Relaxed structures from a DFT study of Mn on Si's site at the 30° Shockley partial in Si (Fd-3m)

They can include metastable forms and reference structures, such as a clean host or a free molecule. Learned potentials proposed many of the starting structures, and made any amorphous part.

The defect in the dipole's cell (MnSi575, charge -1, net moment 4 μB), relaxed in r2SCAN:
576
Lattice="20.5541 -18.8822 0.9265 19.5229 18.8822 -0.7957 0 0 15.3992" pbc="T T T"
Si 11.989 9.035 -0.325
Si 27.569 9.819 -0.256
Si 16.499 5.892 -0.154
Si 25.387 6.665 -0.164
Si 25.363 9.015 -0.179
Si 14.228 9.822 -0.21
Si 14.247 12.193 -0.199
Si 16.551 3.535 -0.085
Si 23.233 3.527 -0.061
Si 23.176 5.88 -0.119
Si 18.725 6.67 -0.123
Si 18.704 9.028 -0.142
Si 20.929 9.807 -0.134
Si 20.935 12.165 -0.11
Si 23.156 12.948 -0.132
Si 16.49 12.968 -0.126
Si 16.542 15.331 -0.056
Si 23.191 15.305 -0.069
Si 21.023 2.74 -0.042
Si 18.791 16.112 -0.026
Si 12.38 -0.411 0.141
Si 18.916 -0.397 0.084
Si 14.551 0.39 0.069
Si 21.121 0.386 0.068
Si 12.421 -2.779 0.267
Si 25.761 -2.751 0.255
Si 28.063 -6.691 0.396
Si 10.287 -6.037 0.439
Si 10.283 -3.729 0.437
Si 30.282 -3.506 0.412
Si 30.284 -5.874 0.487
Si 8.048 -6.731 0.559
Si 32.504 -2.72 0.644
Si 5.875 -2.775 0.671
Si 5.953 -0.393 0.847
Si 3.79 0.408 0.938
Si 39.543 -0.403 1.071
Si 37.351 0.401 1.115
Si 4.065 2.763 1.162
Si 6.333 3.529 1.242
Mn 32.811 -0.412 1.287
Si 6.377 5.894 1.317
Si 33.13 3.586 1.447
Si 33.132 5.928 1.486
Si 8.626 6.649 1.516
Si 28.708 6.707 1.624
Si 28.69 9.046 1.639
Si 10.873 9.851 1.572
Si 9.187 -0.625 1.717
Si 10.951 2.695 1.679
Si 30.94 2.788 1.706
Si 13.136 5.883 1.676
Si 26.511 5.887 1.749
Si 15.352 9.038 1.727
Si 13.174 3.519 1.76
Si 26.56 3.533 1.807
Si 19.843 5.882 1.811
Si 15.366 6.675 1.754
Si 22.062 6.663 1.805
Si 22.037 9.016 1.787
Si 17.586 9.817 1.777
Si 24.254 9.796 1.754
Si 24.253 12.146 1.774
Si 17.598 12.178 1.8
Si 19.831 12.957 1.822
Si 17.682 2.745 1.863
Si 24.358 2.74 1.864
Si 19.9 3.527 1.871
Si 19.879 15.315 1.891
Si 22.108 16.106 1.879
Si 15.598 -0.4 2.042
Si 22.278 -0.401 1.983
Si 28.85 -0.375 2.002
Si 11.247 0.368 2.037
Si 17.803 0.392 2.006
Si 24.485 0.385 1.952
Si 17.965 -16.111 2.099
Si 20.19 -15.319 2.08
Si 20.178 -3.536 2.114
Si 15.724 -2.754 2.129
Si 22.395 -2.754 2.119
Si 20.24 -12.961 2.153
Si 15.819 -12.162 2.208
Si 22.469 -12.179 2.167
Si 15.82 -9.813 2.233
Si 22.485 -9.82 2.197
Si 18.036 -9.027 2.194
Si 24.716 -9.043 2.242
Si 18.014 -6.674 2.18
Si 24.705 -6.681 2.222
Si 13.569 -5.907 2.245
Si 20.231 -5.89 2.17
Si 13.527 -3.554 2.193
Si 26.904 -3.532 2.219
Si 26.934 -5.895 2.296
Si 9.169 -2.885 2.328
Si 29.125 -2.709 2.283
Si 29.199 -9.85 2.398
Si 11.388 -9.069 2.355
Si 11.375 -6.731 2.374
Si 31.44 -6.647 2.447
Si 6.942 -5.96 2.502
Si 6.96 -3.62 2.545
Si 30.925 0.537 2.473
Si 33.677 -5.842 2.621
Si 33.687 -3.451 2.633
Si 7.258 0.364 2.696
Si 35.968 -2.728 2.783
Si 2.719 -0.407 2.857
Si 0.531 0.4 2.908
Si 36.197 -0.365 3.015
Si 7.479 2.706 3.149
Si 34.044 0.538 3.154
Si 34.218 2.856 3.369
Si 32.03 6.709 3.433
Si 9.749 3.434 3.535
Si 9.754 5.826 3.474
Si 11.99 9.037 3.523
Si 29.809 3.697 3.565
Si 29.792 6.009 3.559
Si 11.988 6.655 3.573
Si 14.223 9.839 3.63
Si 27.584 9.805 3.591
Si 14.233 12.217 3.635
Si 14.319 2.737 3.727
Si 27.665 2.755 3.735
Si 16.494 5.887 3.695
Si 23.186 5.879 3.728
Si 18.721 6.668 3.726
Si 25.398 6.669 3.68
Si 18.704 9.027 3.704
Si 25.37 9.019 3.668
Si 20.929 9.808 3.713
Si 20.941 12.166 3.735
Si 23.166 12.949 3.714
Si 16.481 12.977 3.718
Si 21.03 2.741 3.805
Si 16.545 3.528 3.766
Si 23.24 3.525 3.784
Si 16.521 15.341 3.78
Si 23.213 15.308 3.774
Si 18.772 16.114 3.823
Si 18.958 -0.396 3.921
Si 25.512 -0.403 3.936
Si 14.44 0.387 3.949
Si 21.163 0.388 3.904
Si 27.683 0.387 3.876
Si 21.277 -16.114 3.996
Si 23.519 -15.321 4.02
Si 19.056 -2.75 4.028
Si 12.228 -0.429 4.046
Si 16.906 -15.281 4.055
Si 23.576 -12.962 4.095
Si 16.928 -12.936 4.118
Si 19.144 -12.159 4.088
Si 19.149 -9.806 4.117
Si 21.371 -9.029 4.119
Si 21.349 -6.674 4.104
Si 16.901 -5.892 4.107
Si 23.573 -5.898 4.131
Si 16.848 -3.54 4.053
Si 23.523 -3.542 4.068
Si 12.415 -2.776 4.123
Si 25.742 -2.751 4.106
Si 25.818 -12.187 4.159
Si 25.844 -9.819 4.181
Si 14.712 -9.031 4.168
Si 14.691 -6.682 4.158
Si 28.092 -6.655 4.247
Si 12.508 -9.841 4.25
Si 28.083 -9.036 4.295
Si 10.244 -5.918 4.295
Si 30.328 -5.824 4.339
Si 10.225 -3.557 4.3
Si 30.342 -3.431 4.273
Si 8.046 -6.73 4.409
Si 5.917 -2.794 4.511
Si 32.623 -2.679 4.608
Si 6.135 -0.432 4.634
Si 3.928 0.39 4.74
Si 39.478 -0.4 4.941
Si 30.898 0.638 4.868
Si 37.28 0.404 4.99
Si 4.086 2.755 5
Si 32.98 -0.351 5.05
Si 6.348 3.52 5.075
Si 6.387 5.889 5.158
Si 33.128 3.656 5.304
Si 30.928 2.9 5.434
Si 33.134 5.981 5.354
Si 8.632 6.649 5.36
Si 10.874 9.851 5.42
Si 10.924 2.68 5.543
Si 13.127 5.872 5.528
Si 28.7 6.716 5.52
Si 28.688 9.053 5.513
Si 13.16 3.504 5.614
Si 26.503 5.894 5.606
Si 15.359 6.67 5.6
Si 22.064 6.662 5.65
Si 15.35 9.037 5.566
Si 22.038 9.015 5.634
Si 17.585 9.815 5.621
Si 24.254 9.794 5.602
Si 24.249 12.142 5.627
Si 17.6 12.176 5.638
Si 17.687 2.745 5.708
Si 24.349 2.743 5.722
Si 19.903 3.527 5.718
Si 26.549 3.541 5.653
Si 19.846 5.882 5.656
Si 19.835 12.956 5.665
Si 19.886 15.314 5.726
Si 22.118 16.107 5.715
Si 15.633 -0.4 5.847
Si 28.949 -0.358 5.753
Si 17.829 0.393 5.826
Si 20.185 -15.318 5.938
Si 22.241 -0.401 5.867
Si 24.434 0.389 5.853
Si 17.957 -16.112 5.961
Si 20.236 -12.959 6.005
Si 22.466 -12.173 6.021
Si 22.486 -9.814 6.047
Si 18.039 -9.021 6.047
Si 18.013 -6.669 6.036
Si 20.229 -5.889 6.024
Si 13.533 -3.557 6.042
Si 20.174 -3.535 5.967
Si 15.729 -2.754 5.97
Si 22.389 -2.754 5.974
Si 11.093 0.348 5.987
Si 15.828 -12.145 6.059
Si 15.824 -9.8 6.087
Si 24.72 -9.034 6.094
Si 24.712 -6.671 6.071
Si 13.574 -5.91 6.087
Si 26.946 -5.88 6.144
Si 26.914 -3.513 6.065
Si 29.149 -2.693 6.134
Si 29.202 -9.85 6.246
Si 11.388 -9.071 6.18
Si 11.377 -6.734 6.175
Si 31.443 -6.646 6.303
Si 9.144 -2.876 6.306
Si 6.936 -5.963 6.356
Si 6.943 -3.626 6.423
Si 33.686 -5.876 6.492
Si 33.719 -3.503 6.554
Si 2.776 -0.405 6.647
Si 7.098 0.393 6.645
Si 35.987 -2.752 6.656
Si 0.582 0.399 6.707
Si 36.159 -0.389 6.919
Si 9.146 -0.623 6.959
Si 7.451 2.723 7.018
Si 33.953 0.426 7.06
Si 34.163 2.788 7.191
Si 9.747 5.831 7.327
Si 32.025 6.734 7.298
Si 9.734 3.443 7.39
Si 29.847 3.567 7.427
Si 29.825 5.922 7.416
Si 11.985 6.653 7.423
Si 11.992 9.033 7.371
Si 27.568 9.82 7.444
Si 16.5 5.89 7.539
Si 25.386 6.667 7.535
Si 25.363 9.016 7.52
Si 14.231 9.818 7.481
Si 14.254 12.187 7.491
Si 14.333 2.737 7.572
Si 27.661 2.768 7.581
Si 16.552 3.533 7.611
Si 23.23 3.529 7.638
Si 23.174 5.882 7.581
Si 18.726 6.67 7.573
Si 18.705 9.027 7.551
Si 20.93 9.806 7.562
Si 20.936 12.163 7.584
Si 23.157 12.946 7.564
Si 16.498 12.958 7.568
Si 16.555 15.317 7.635
Si 23.192 15.303 7.626
Si 27.828 0.42 7.68
Si 21.021 2.741 7.658
Si 18.8 16.107 7.67
Si 21.293 -16.116 7.839
Si 12.382 -0.412 7.84
Si 18.912 -0.396 7.786
Si 25.622 -0.395 7.756
Si 14.553 0.389 7.768
Si 21.115 0.387 7.771
Si 16.865 -15.313 7.907
Si 23.532 -15.324 7.86
Si 23.582 -12.964 7.938
Si 19.132 -12.172 7.94
Si 16.839 -3.536 7.906
Si 23.53 -3.536 7.915
Si 19.046 -2.749 7.88
Si 16.91 -12.956 7.97
Si 25.824 -12.193 8.003
Si 19.145 -9.815 7.967
Si 25.845 -9.824 8.028
Si 14.706 -9.029 8.022
Si 21.369 -9.031 7.97
Si 14.681 -6.681 8.013
Si 21.353 -6.674 7.953
Si 16.891 -5.889 7.96
Si 23.579 -5.893 7.98
Si 12.422 -2.78 7.966
Si 25.755 -2.747 7.954
Si 12.49 -9.807 8.11
Si 28.083 -9.04 8.144
Si 28.087 -6.658 8.098
Si 10.288 -6.038 8.139
Si 10.284 -3.729 8.137
Si 30.326 -3.441 8.137
Si 30.322 -5.833 8.194
Si 8.047 -6.73 8.258
Si 5.877 -2.777 8.367
Si 32.6 -2.709 8.497
Si 5.959 -0.395 8.539
Si 3.798 0.408 8.627
Si 39.561 -0.408 8.756
Si 37.372 0.398 8.802
Si 4.068 2.763 8.859
Si 6.335 3.529 8.94
Si 32.827 -0.374 8.984
Si 6.378 5.894 9.016
Si 33.122 3.608 9.159
Si 33.134 5.947 9.196
Si 8.627 6.648 9.214
Si 28.699 6.723 9.336
Si 28.686 9.059 9.347
Si 10.875 9.841 9.27
Si 9.187 -0.626 9.415
Si 10.951 2.693 9.377
Si 30.913 2.873 9.384
Si 13.136 5.879 9.373
Si 15.369 6.666 9.448
Si 15.358 9.026 9.417
Si 13.175 3.516 9.458
Si 26.551 3.542 9.511
Si 19.842 5.884 9.51
Si 26.505 5.896 9.453
Si 22.061 6.664 9.506
Si 22.036 9.017 9.487
Si 17.589 9.809 9.473
Si 24.254 9.797 9.454
Si 24.252 12.146 9.474
Si 17.606 12.168 9.495
Si 19.837 12.951 9.519
Si 17.681 2.747 9.563
Si 24.352 2.744 9.566
Si 19.899 3.529 9.572
Si 19.887 15.308 9.588
Si 22.114 16.104 9.576
Si 15.597 -0.398 9.744
Si 22.27 -0.4 9.689
Si 28.835 -0.376 9.674
Si 11.247 0.367 9.736
Si 17.802 0.394 9.708
Si 24.474 0.39 9.662
Si 17.969 -16.116 9.799
Si 20.193 -15.32 9.779
Si 20.175 -3.535 9.813
Si 15.724 -2.752 9.83
Si 22.391 -2.753 9.819
Si 20.241 -12.963 9.852
Si 15.822 -12.157 9.912
Si 22.47 -12.179 9.867
Si 15.821 -9.809 9.935
Si 22.486 -9.819 9.896
Si 18.036 -9.026 9.895
Si 24.718 -9.04 9.942
Si 18.013 -6.673 9.881
Si 24.707 -6.678 9.92
Si 13.569 -5.904 9.947
Si 20.23 -5.89 9.87
Si 13.526 -3.552 9.894
Si 26.901 -3.527 9.918
Si 26.938 -5.89 9.997
Si 9.168 -2.886 10.027
Si 29.126 -2.707 9.998
Si 30.903 0.609 9.986
Si 29.2 -9.852 10.097
Si 11.386 -9.061 10.064
Si 11.373 -6.725 10.079
Si 31.449 -6.659 10.151
Si 6.941 -5.96 10.203
Si 6.959 -3.621 10.245
Si 33.7 -5.904 10.337
Si 33.744 -3.539 10.4
Si 7.256 0.363 10.394
Si 36.015 -2.774 10.497
Si 2.738 -0.41 10.545
Si 0.556 0.397 10.591
Si 36.303 -0.419 10.717
Si 34.134 0.372 10.824
Si 7.478 2.703 10.848
Si 34.204 2.753 11.029
Si 32.033 6.708 11.145
Si 9.748 3.431 11.233
Si 9.753 5.822 11.173
Si 11.991 9.026 11.222
Si 29.804 3.706 11.281
Si 29.792 6.016 11.266
Si 11.988 6.646 11.271
Si 14.233 9.801 11.329
Si 27.582 9.808 11.3
Si 14.256 12.163 11.34
Si 14.319 2.738 11.427
Si 27.662 2.764 11.436
Si 16.494 5.888 11.396
Si 23.183 5.881 11.43
Si 18.72 6.669 11.427
Si 25.395 6.672 11.386
Si 18.703 9.027 11.406
Si 25.367 9.022 11.371
Si 20.929 9.808 11.414
Si 20.941 12.166 11.438
Si 16.494 12.949 11.422
Si 23.165 12.949 11.415
Si 21.029 2.743 11.507
Si 16.544 3.529 11.467
Si 23.239 3.527 11.489
Si 16.546 15.308 11.498
Si 23.213 15.307 11.476
Si 18.789 16.103 11.525
Si 18.957 -0.394 11.625
Si 25.533 -0.4 11.631
Si 14.438 0.388 11.65
Si 21.162 0.389 11.611
Si 27.711 0.397 11.576
Si 21.282 -16.117 11.694
Si 23.522 -15.322 11.718
Si 19.055 -2.749 11.729
Si 12.226 -0.428 11.747
Si 16.887 -15.32 11.751
Si 16.917 -12.963 11.817
Si 23.577 -12.963 11.794
Si 19.136 -12.174 11.787
Si 19.143 -9.817 11.815
Si 21.366 -9.035 11.818
Si 21.347 -6.678 11.803
Si 16.901 -5.892 11.807
Si 23.571 -5.9 11.829
Si 16.847 -3.539 11.754
Si 23.519 -3.543 11.765
Si 12.414 -2.774 11.824
Si 25.738 -2.75 11.804
Si 25.818 -12.189 11.858
Si 25.843 -9.822 11.88
Si 14.712 -9.03 11.87
Si 14.691 -6.681 11.859
Si 28.09 -6.662 11.946
Si 12.509 -9.841 11.956
Si 28.082 -9.042 11.994
Si 10.242 -5.913 11.998
Si 30.329 -5.842 12.038
Si 10.223 -3.553 12.001
Si 30.345 -3.454 11.977
Si 8.044 -6.728 12.113
Si 5.917 -2.794 12.212
Si 32.636 -2.735 12.319
Si 6.134 -0.432 12.335
Si 3.926 0.389 12.442
Si 30.972 0.589 12.449
Si 39.533 -0.412 12.627
Si 33.04 -0.416 12.736
Si 37.358 0.393 12.678
Si 4.084 2.753 12.7
Si 6.347 3.517 12.774
Si 6.384 5.884 12.857
Si 33.151 3.585 12.992
Si 33.145 5.929 13.043
Si 30.947 2.844 13.11
Si 8.63 6.642 13.059
Si 10.871 9.838 13.118
Si 10.923 2.681 13.244
Si 13.126 5.871 13.23
Si 28.706 6.706 13.233
Si 28.691 9.046 13.218
Si 13.159 3.503 13.315
Si 26.505 5.893 13.308
Si 15.36 6.666 13.305
Si 15.352 9.03 13.277
Si 22.036 9.016 13.336
Si 17.586 9.811 13.328
Si 24.252 9.795 13.305
Si 24.247 12.144 13.33
Si 29.01 -0.368 13.424
Si 17.685 2.747 13.41
Si 24.354 2.742 13.424
Si 19.902 3.529 13.419
Si 26.554 3.54 13.362
Si 19.845 5.883 13.359
Si 22.062 6.663 13.352
Si 17.604 12.171 13.351
Si 19.836 12.954 13.37
Si 19.889 15.312 13.436
Si 22.12 16.107 13.419
Si 15.631 -0.4 13.547
Si 17.827 0.394 13.528
Si 20.187 -15.319 13.634
Si 22.256 -0.401 13.566
Si 24.457 0.387 13.554
Si 17.964 -16.12 13.657
Si 20.237 -12.962 13.704
Si 22.465 -12.176 13.719
Si 22.484 -9.817 13.746
Si 18.037 -9.027 13.746
Si 18.012 -6.674 13.735
Si 20.229 -5.891 13.723
Si 13.532 -3.557 13.742
Si 20.174 -3.536 13.667
Si 15.729 -2.754 13.671
Si 22.391 -2.755 13.674
Si 11.09 0.349 13.687
Si 15.827 -12.16 13.757
Si 15.822 -9.811 13.784
Si 24.717 -9.038 13.793
Si 24.709 -6.675 13.768
Si 13.574 -5.909 13.788
Si 26.941 -5.888 13.841
Si 26.906 -3.52 13.756
Si 29.138 -2.712 13.824
Si 29.198 -9.859 13.945
Si 11.388 -9.07 13.882
Si 11.377 -6.733 13.876
Si 31.439 -6.665 14.004
Si 9.142 -2.874 14.007
Si 6.934 -5.961 14.059
Si 6.942 -3.623 14.125
Si 33.696 -5.926 14.175
Si 33.725 -3.576 14.244
Si 35.987 -2.769 14.348
Si 7.093 0.393 14.349
Si 2.776 -0.405 14.355
Si 0.582 0.395 14.419
Si 36.238 -0.407 14.572
Si 9.143 -0.622 14.662
Si 34.057 0.337 14.743
Si 7.449 2.723 14.719
Si 34.184 2.719 14.89
Si 9.746 5.831 15.028
Si 32.034 6.71 14.984
Si 9.733 3.443 15.091
Si 29.881 3.506 15.135
Si 29.844 5.876 15.112
Si 11.983 6.654 15.124
Si 14.332 2.738 15.273
Si 27.677 2.755 15.279
Si 27.882 0.411 15.376
Si 21.289 -16.118 15.539
Si 25.66 -0.399 15.451
Si 16.862 -15.322 15.601
Si 23.528 -15.329 15.56
Si 23.577 -12.971 15.638
Si 19.132 -12.175 15.638
Si 16.839 -3.538 15.605
Si 23.533 -3.536 15.614
Si 19.047 -2.751 15.58
Si 16.912 -12.966 15.668
Si 25.818 -12.204 15.703
Si 19.145 -9.818 15.666
Si 25.834 -9.839 15.727
Si 14.706 -9.036 15.719
Si 21.369 -9.033 15.669
Si 14.681 -6.686 15.71
Si 21.354 -6.675 15.652
Si 16.891 -5.892 15.658
Si 23.58 -5.894 15.679
Si 12.493 -9.826 15.801
Si 28.068 -9.062 15.843
